Simulation summary

p-type F–Si<sub>3</sub>Ge<sub>2</sub>–CH3 stretched by 1.5% at a 2D carrier density of 1.7×10¹³ cm⁻² by VASP (PBE, rigid bands) -> Stark shift of the gap -164 meV
CN|Ge4|Br at −0.5% strain with 20×10¹² electrons per cm² by r²SCAN -> Stark shift of the gap -79 meV
H|Si2Ge1|Cl at −1.5% strain with 20×10¹² electrons per cm² by our DFT code (LDA, charged gate) -> Stark shift of the gap -96 meV, capacitance-equivalent thickness 1.64 nm
H|Ge1Si1|F at +0.5% strain with 5×10¹² electrons per cm² by VASP (PBE, rigid bands) -> Stark shift of the gap 19 meV